We ran DFT-PBEsol on a zirconium nitride(10-10) slab (space group P63/mmc) (11.0 Å film) and found that its E_surf is 1.8 J/m².

We ran PET-OMat-S (machine-learned potential) on Pb6S5Se (space group P-3m1) and found that its bulk modulus K is 48 GPa.